tetragonal Zr2TiAu (110) in P4/mmm, no. 123, 8.8 Å film; HSE06 hybrid DFT; density of states within about 0.2 eV of the Fermi level 0.750 states/eV per atom
tetragonal PtCuGa4 (101) in P4/mmm, no. 123, 6.7 Å film; HSE06 hybrid DFT; density of states within about 0.2 eV of the Fermi level 0.225 states/eV per atom
α-Ti (10-11) in P63/mmc, no. 194, 6.6 Å film; HSE06 hybrid DFT; density of states within about 0.2 eV of the Fermi level 1.059 states/eV per atom
monoclinic Sr2Ag2Ge in C2/c, no. 15; SOGGA; density of states within about 0.2 eV of the Fermi level 0.254 states/eV per atom
ordered W0.5Mo0.5Pt2, (110)-oriented film, about 8 Å thick; HSE06 hybrid DFT; density of states within about 0.2 eV of the Fermi level 0.601 states/eV per atom
LaCo2 in P6/mmm, (11-20) surface, 5.8 Å film; PBEsol+SOC; density of states within about 0.2 eV of the Fermi level 1.471 states/eV per atom; largest spin moment on one atom 1.272 μB; largest orbital moment on one atom, in size 0.116 μB
Sc2Ti2CBi2, (001)-oriented film, about 15 Å thick (on the ordered crystal's own axes), with Hf for the outermost Sc; MS-PBEl; density of states within about 0.2 eV of the Fermi level 0.653 states/eV per atom
rhombohedral BaIr (11-20) in R-3m, no. 166, 6.5 Å film; r2SCAN meta-GGA; density of states within about 0.2 eV of the Fermi level 0.585 states/eV per atom; spin polarisation near the Fermi level 33.59 %; largest spin moment on one atom 0.280 μB
tetragonal La3ScZn4 in P4/mmm, no. 123; DFT (PBEsol); density of states within about 0.2 eV of the Fermi level 0.992 states/eV per atom; shear modulus (Hill average) 22.87 GPa; Young's modulus (Hill average) 60.53 GPa; elastic constant C11 69.79 GPa; elastic constant C12 42.67 GPa; elastic constant C13 55.28 GPa
Cu2SiSe4 in I-42m, (101) surface, 4.7 Å film; vdW-DF3-opt1; density of states within about 0.2 eV of the Fermi level 1.045 states/eV per atom
hexagonal Zr4GaPN2 (11-20) in P-6m2, no. 187, 5.0 Å film; DFT-LDA; density of states within about 0.2 eV of the Fermi level 0.434 states/eV per atom
rhombohedral CoPt2Al4 in R-3m, no. 166; r2SCAN meta-GGA; density of states within about 0.2 eV of the Fermi level 0.150 states/eV per atom
rhombohedral Al (0001) in R-3m, no. 166, 14.0 Å film; SCAN+rVV10 (remark: doubtful); density of states within about 0.2 eV of the Fermi level 0.404 states/eV per atom
PdSn in P63/mmc, (10-10) surface, 7.1 Å film; optB88-vdW; density of states within about 0.2 eV of the Fermi level 0.466 states/eV per atom
BaAsF in Cmcm; MS-PBEl (remark: doubtful); density of states within about 0.2 eV of the Fermi level 0.164 states/eV per atom
V11Mo in Immm, (001) surface, 6.3 Å film; DFT-LDA; density of states within about 0.2 eV of the Fermi level 1.608 states/eV per atom
trigonal Co2Ag (10-10) in P-3m1, no. 164, 9.1 Å film; r2SCAN meta-GGA; density of states within about 0.2 eV of the Fermi level 0.672 states/eV per atom; spin polarisation near the Fermi level -63.09 %; largest spin moment on one atom 2.093 μB
EuTiO3Cl in C2/m, (100) surface, 9.3 Å film; PBEsol+SOC; density of states within about 0.2 eV of the Fermi level 1.089 states/eV per atom; largest spin moment on one atom 5.999 μB; largest orbital moment on one atom, in size 0.927 μB
tetragonal Pt4Pd4Bi in I4/mmm, no. 139; HSE06 hybrid DFT; density of states within about 0.2 eV of the Fermi level 0.666 states/eV per atom
tetragonal CaZn2Si2 (100) in I4/mmm, no. 139, 8.3 Å film; DFT-LDA (remark: doubtful); density of states within about 0.2 eV of the Fermi level 0.309 states/eV per atom
tetragonal Ba5AgZn4 (110) in P4/mmm, no. 123, 5.7 Å film; HSE06 hybrid DFT; density of states within about 0.2 eV of the Fermi level 0.870 states/eV per atom
V7Si in I4/mmm, (100) surface, 10.5 Å film; HSE06 hybrid DFT; density of states within about 0.2 eV of the Fermi level 0.781 states/eV per atom
tetragonal Zr4ZnGa (101) in P4/mcc, no. 124, 4.1 Å film; DFT (PBEsol); density of states within about 0.2 eV of the Fermi level 1.323 states/eV per atom
monoclinic Sr2AgGe2 (001) in C2/m, no. 12, 9.8 Å film; DFT (PBEsol); density of states within about 0.2 eV of the Fermi level 0.664 states/eV per atom
tetragonal Mg4SnSb in P4/mmm, no. 123; r2SCAN meta-GGA; density of states within about 0.2 eV of the Fermi level 0.414 states/eV per atom
monoclinic Sc6AsS5 (010) in C2/m, no. 12, 5.5 Å film; BEEF-vdW; density of states within about 0.2 eV of the Fermi level 0.580 states/eV per atom
hexagonal SrAuBi (11-20) in P-6m2, no. 187, 7.2 Å film; r2SCAN+D3(BJ)-ATM; density of states within about 0.2 eV of the Fermi level 0.276 states/eV per atom
monoclinic PtCuAl4 (001) in C2/m, no. 12, 7.0 Å film; HSE06 hybrid DFT; density of states within about 0.2 eV of the Fermi level 0.340 states/eV per atom
tetragonal CaPt2AlSi (100) in P4/nmm, no. 129, 8.3 Å film; N12; density of states within about 0.2 eV of the Fermi level 0.501 states/eV per atom
tetragonal Nb2Au (100) in P4/nmm, no. 129, 10.1 Å film; r2SCAN+rVV10; density of states within about 0.2 eV of the Fermi level 0.884 states/eV per atom
ZrPdSn in Pnma, (100) surface, 13.0 Å film; DFT (PBEsol); density of states within about 0.2 eV of the Fermi level 0.560 states/eV per atom
tetragonal Ag5Al2 (110) in I4/mmm, no. 139, 4.3 Å film; HSE06 hybrid DFT (remark: doubtful); density of states within about 0.2 eV of the Fermi level 0.405 states/eV per atom